LDA gives a 5-layer stack of BN in Ab Ca Ac Cb Bc stacking (sites lettered from the bottom, anions in capitals) (remark: not checked against measurements) a perpendicular separation of neighbouring atomic planes across the gap between layers 1 and 2 from the bottom of 3.223 Å, a perpendicular separation of neighbouring atomic planes across the gap between layers 2 and 3 from the bottom of 3.248 Å, a perpendicular separation of neighbouring atomic planes across the gap between layers 3 and 4 from the bottom of 3.229 Å and a perpendicular separation of neighbouring atomic planes across the gap between layers 4 and 5 from the bottom of 3.253 Å.
LDA predicts that a 5-layer stack of WS2 in AbA BaB CbC BaB AbA stacking (sites lettered from the bottom, anions in capitals) (remark: not checked against measurements) has a perpendicular separation of neighbouring atomic planes across the gap between layers 1 and 2 from the bottom of 2.948 Å, a perpendicular separation of neighbouring atomic planes across the gap between layers 2 and 3 from the bottom of 2.942 Å, a perpendicular separation of neighbouring atomic planes across the gap between layers 3 and 4 from the bottom of 2.942 Å and a perpendicular separation of neighbouring atomic planes across the gap between layers 4 and 5 from the bottom of 2.948 Å.
LDA predicts that a 4-layer-thick WSe2 film with an AbA–CaC–AcA–CaC stacking pattern (sites lettered from the bottom, anions in capitals) (remark: not checked against measurements) has a perpendicular separation of neighbouring atomic planes across the gap between layers 1 and 2 from the bottom of 3.085 Å, a perpendicular separation of neighbouring atomic planes across the gap between layers 2 and 3 from the bottom of 3.074 Å and a perpendicular separation of neighbouring atomic planes across the gap between layers 3 and 4 from the bottom of 3.067 Å.
optB86b-vdW predicts that a 3-layer stack of H-MoTe2 in AbA BaB AbA stacking (sites lettered from the bottom, anions in capitals) (remark: not checked against measurements) has a perpendicular separation of neighbouring atomic planes across the gap between layers 1 and 2 from the bottom of 3.409 Å and a perpendicular separation of neighbouring atomic planes across the gap between layers 2 and 3 from the bottom of 3.409 Å.